Computed values

copper peroxide in Fd-3m, #227 by GGA-PBE => net moment 0.33 μB per atom
SrPbSnTiO6 in I-4, #82 by LDA => hole mass (harmonic mean over directions) 1.270 m_e